crystal  space group  case  theory  remark  result
tetragonal Ba1 Ga2 Ir1 Rh1  I-4m2, No. 119  -  LDA  -  average DOS within approximately ±0.2 eV of the Fermi level 0.297 states/eV per atom
WCo2  Immm  -  PBEsol+SOC  -  average DOS within approximately ±0.2 eV of the Fermi level 1.297 states/eV per atom; maximum site-projected spin moment 0.437 μB; max. abs. orbital moment on a single atom 0.049 μB
ReRh2  Cmcm  +2% biaxial strain in the (010) plane, other dimensions held  PBEsol  -  average DOS within approximately ±0.2 eV of the Fermi level 0.673 states/eV per atom; elastic strain energy 26.65 meV/atom; mean biaxial stress (tension positive) 14.69 GPa
tetragonal Ir4 Mg3 Nb1  P4/mmm, No. 123  -  r2SCAN  -  average DOS within approximately ±0.2 eV of the Fermi level 0.215 states/eV per atom
tetragonal Ag1 Al6 Ir1 Ti1  P4mm, No. 99  keeping the TiIrCuAl6 lattice  HSE06  -  average DOS within approximately ±0.2 eV of the Fermi level 0.300 states/eV per atom
La6Al2O  Fm-3m  +0.75% uniaxial strain along [110]  WC  -  average DOS within approximately ±0.2 eV of the Fermi level 1.049 states/eV per atom
cubic Al2 Li1 Pt1  Fm-3m, No. 225  -  PBEsol  -  average DOS within approximately ±0.2 eV of the Fermi level 0.241 states/eV per atom; mean carrier speed at the Fermi energy 9.984 10⁵ m/s; free-carrier plasma energy averaged over all directions 7.013 eV; direction-averaged resistivity scaling figure of merit (ρ0λ) 10.64 10⁻¹⁶ Ω m²
cubic ordered W0.75Mo0.25  Pm-3n, No. 223  -  MS2  doubtful  average DOS within approximately ±0.2 eV of the Fermi level 0.409 states/eV per atom
tetragonal Mo2 Ni1 Ti3  P4/mmm, No. 123  -  LDA  -  average DOS within approximately ±0.2 eV of the Fermi level 0.983 states/eV per atom
Pt3Cu2  P-3m1  -  LAK  -  average DOS within approximately ±0.2 eV of the Fermi level 0.720 states/eV per atom
TiIr7  Fm-3m  -  r2SCAN  -  average DOS within approximately ±0.2 eV of the Fermi level 0.580 states/eV per atom
BaNi2P2  I4/mmm  +2.4% biaxial strain in the (001) plane  r2SCAN  -  average DOS within approximately ±0.2 eV of the Fermi level 0.659 states/eV per atom; elastic strain energy 7.549 meV/atom; mean biaxial stress (tension positive) 2.706 GPa
orthorhombic Hf3 In1 Ti2  Cmmm, No. 65  at a pressure of 6 GPa  r2SCAN+D3(BJ)  -  average DOS within approximately ±0.2 eV of the Fermi level 1.103 states/eV per atom
tetragonal Ru1 Sn2  I4/mcm, No. 140  -  PBEsol  -  average DOS within approximately ±0.2 eV of the Fermi level 0.656 states/eV per atom
hexagonal Ca2 Cu1 Hg1 P2  P-6m2, No. 187  -  PBEsol+D3  -  average DOS within approximately ±0.2 eV of the Fermi level 0.503 states/eV per atom
Au3Ag4  Immm  +3.6% uniaxial strain along [010]  HSE06  -  average DOS within approximately ±0.2 eV of the Fermi level 0.210 states/eV per atom; elastic strain energy 3.757 meV/atom; uniaxial normal stress (compression negative) 2.065 GPa
tetragonal Ba1 In1 N1  P4/nmm, No. 129  -  TM  -  average DOS within approximately ±0.2 eV of the Fermi level 0.282 states/eV per atom
ZrAgSn  I4mm  -  HSE06  -  average DOS within approximately ±0.2 eV of the Fermi level 0.502 states/eV per atom; mean carrier speed at the Fermi energy 5.618 10⁵ m/s
tetragonal Pt8 Ta1  I4/mmm, No. 139  -  PBEsol  -  average DOS within approximately ±0.2 eV of the Fermi level 0.855 states/eV per atom
Zr3O  R-3c  -  r2SCAN+SOC  -  average DOS within approximately ±0.2 eV of the Fermi level 0.376 states/eV per atom
monoclinic ordered Hf0.5Ti0.5Te2  P2/m, No. 10  at a pressure of 4.5 GPa  HSE06+D3(BJ)  -  average DOS within approximately ±0.2 eV of the Fermi level 0.237 states/eV per atom
V3PdCu  I4mm  -  PBEsol  -  average DOS within approximately ±0.2 eV of the Fermi level 0.896 states/eV per atom; polycrystalline shear modulus in the Voigt-Reuss-Hill approximation 59.44 GPa; Young's modulus (Voigt–Reuss–Hill average) 162.3 GPa; single-crystal elastic constant C11 250.8 GPa; single-crystal elastic constant C12 182.4 GPa; single-crystal elastic constant C13 166.7 GPa
orthorhombic C1 La1 Ni2 P1  Cmcm, No. 63  keeping the LaNi2PN lattice  AM05  -  average DOS within approximately ±0.2 eV of the Fermi level 0.720 states/eV per atom
hexagonal Pd2 Sc3 Zn3  P-62m, No. 189  -  r2SCAN  -  average DOS within approximately ±0.2 eV of the Fermi level 0.593 states/eV per atom